Computed values

| Formula | Space group | Method | Density of states within about 0.2 eV of the Fermi level [states/eV per atom] |
|---|---|---|---|
| Pt6InBi | P4/mmm | PBE | 0.441 |